{"formula": "α-cristobalite SiO2(101) with OSiMe3 and OH coverages of 2.4 and 2.4 nm⁻²", "case": "surface Si atom (bonded to O and 2 C, and to Si of the adsorbate; 1.4 Å below the adsorbate-free surface's top heavy atom) beside reacted SiCl2 (turned into CH3Cl2Si (with CH3 from the slab, on Si)), coverage 0.61 per nm²", "xc": "r2SCAN+rVV10", "remark": "one of several forms of this termination; other products may be lower", "bond distance R(Si–O) [Å]": 1.66, "minimum Si–C bond length [Å]": 1.86, "maximum Si–C bond length [Å]": 1.87, "silicon–silicon bond length to the adsorbed species [Å]": 2.37}
{"formula": "monoclinic HfO2", "sg": "No. 14", "case": "silicon on the hafnium site next to an interstitial copper atom, charge +2, C1 symmetry", "xc": "PBEsol at r2SCAN's lattice", "defect bond length d_Si-O (shortest) [Å]": 1.673}